Simulation summary

According to r2SCAN+rVV10, HgTa2O6 [Pbcn] has an energy of formation of -2.52 eV per atom. At the r2SCAN+rVV10 level, the (11-20) surface of ZrGe2O6 [P-31m] shows a surface energy of 1.65 J/m². At the r2SCAN+U level, nickel orthosilicate spinel shows a magnetisation with spins free to turn of 0.00 T and a lead of the lowest order, collinear or not, over parallel spins of 3 meV per magnetic atom. According to PBEsol, LaAu2 [Imma] has an energy of formation of -0.78 eV per atom. According to HSE06+D3, PdGa8Ge3Br32 [C2/m] has a volume of 30.9 Å³ per atom. According to r2SCAN+rVV10, cesium potassium antimonide [Fm-3m] has a bulk modulus of 16 GPa. At the r2SCAN level, the (01-15) surface of Pd4Zn [R-3m] shows a work function of 5.01 eV. At the r2SCAN+rVV10 level, KZn4As2P [R-3m] shows a bulk modulus of 53 GPa.